Simulation summary

(110) twin boundary in monoclinic HfO2
functional: r²SCAN
remark: not checked against measurements; a lower structure may exist
EGB: 0.547 J/m2
volume expansion per unit grain boundary area: 0.09 Å

the reaction CCHCHCCHO* → CCHCHCCO* + H* on Rh(211)
functional: optB88-vdW//rev-vdW-DF2
remark: the same calculation in rev-vdW-DF2 missed its lab check
transition-state energy relative to the adsorbed reactant: 0.93 eV